Calculated properties

Q: What does r2SCAN give for MoReN (P-6m2)?
A: The net magnetization is 0.0 μ_B/atom.

Q: What does r2SCAN+U give for K₃CoF₆ (C2/c) (remark: the magnetic order is undecided)?
A: The net magnetization is 0.0 μ_B/atom.

Task: estimate the PBEsol result for NaAlCrF6 (Pc) (remark: the magnetic order is undecided).
Answer: maximum local magnetic moment 3.06 μ_B, magnetisation μ0M 0.44 T and energy advantage of parallel spin alignment over the best alternative arrangement 0.0 meV per magnetic atom

Task: estimate the PBE result for CsAu (F-43m).
Answer: density 3.90 g/cc, energy relative to competing phases 96 meV atom⁻¹ and cohesive energy (E_coh) 2.11 eV atom⁻¹
In the lab, CsAu (CsCl type, Pm-3m) shows a density of 7.065 g/cm³.

Q: What does r2SCAN+rVV10 give for U5O13 (P2/m)?
A: The net magnetization is 0.0 μ_B/atom.

Task: estimate the r2SCAN result for LiGe2N3 (Cc).
Answer: heat of formation -0.4 eV atom⁻¹

Task: estimate the r2SCAN result for BeAlB₂ (R3m).
Answer: net magnetization 0.0 μ_B/atom

Task: estimate the HSE06 result for FeF₃ (R-3).
Answer: heat of formation -2.6 eV atom⁻¹
Measurements on FeF3 (trigonal, R-3c) find a formation enthalpy of -1042 kJ/mol, or -2.7 eV/atom.

Task: estimate the the Bethe-Salpeter equation (on r2SCAN's bands) result for KDA (KH₂AsO₄) (I-42d).
Answer: BSE binding energy of the lowest singlet exciton 1.542 eV, splitting between the lowest singlet and the lowest bright exciton 453 meV, total oscillator strength of the first bright excitonic transition 0.43 per nm³, oscillator strength of the first bright exciton along its strongest polarization direction 1.3 per nm³ and singlet–triplet exchange splitting of the lowest exciton 457.3 meV

Q: What does optB86b-vdW give for simple cubic P?
A: The heat of formation is 0.1 eV atom⁻¹.
When P (red) is measured, the formation enthalpy is -18 kJ/mol, or -0.187 eV/atom (relative to white P).

Task: estimate the r2SCAN+rVV10 result for Tl₂Ba₂Se₃ (R-3m).
Answer: atomic volume 35 A^3/atom

Task: estimate the r2SCAN+U result for FeMoO₄ (Cmmm).
Answer: maximum local magnetic moment 3.98 μ_B, magnetisation μ0M 0.00 T and energy advantage of parallel spin alignment over the best alternative arrangement -80 meV per magnetic atom